[hybrid DFT (HSE06)] Ta3V2C5, (100) film, about 9 Å thick ({211} on the underlying cubic axes): calculated band gap = 0.00 eV
[BEEF-vdW] Pt₂Cu₃Al₂(112̄0) surface (R3m), 6.9 Å thick film: calculated band gap = 0.00 eV